Computed values

According to r2SCAN, Pb_Ca in cubic calcium fluoride (remark: this charge state isn't settled) has a nearest-neighbor Pb-F distance (charge state -4) of 3.10 Å and an off-center displacement of Pb (charge state -4) of 0.77 Å.